DFT results

We ran r²SCAN+rVV10 on CsAuBr2 (R-3m, no. 166) and found that its mean electron mass is 0.70 m_e. We ran r²SCAN+rVV10 on Cu3P4S3I3 (Pnma, no. 62) and found that its energy of formation is -0.22 eV/atom. We ran r²SCAN+rVV10 on TeSeF (P-1, no. 2) and found that its elastic constant (C24) is -3.6 GPa, its elastic constant (C25) is -1.2 GPa, its elastic constant (C26) is -10.6 GPa, its elastic constant (C34) is -11.1 GPa, its elastic constant (C35) is 5.5 GPa and its elastic constant (C36) is 4.5 GPa. When AgPdV2S4 (P-3m1, no. 164) is calculated with r2SCAN meta-GGA, the nearest neighbours (Pd–S) is 2.28 Å, the nearest neighbours (V–S) is 2.34 Å and the nearest neighbours (Ag–S) is 2.40 Å. When GdErO2Br2 (P4mm, no. 99) is calculated with r²SCAN+rVV10, the hole mass (in the ab plane) is 2.2 m_e and the hole mass (along c) is 1.2 m_e. We ran r²SCAN+rVV10 on Cs2ZnGeS4 (Fddd, no. 70) and found that its distance to the next valence band is 0.00 eV. When SnMoO4 (I41md, no. 109) is calculated with HSE06 hybrid DFT, the calculated band gap is 0.51 eV. We ran r²SCAN+rVV10 on V2O5 (P21/c, no. 14) and found that its distance to the next valence band is 0.00 eV.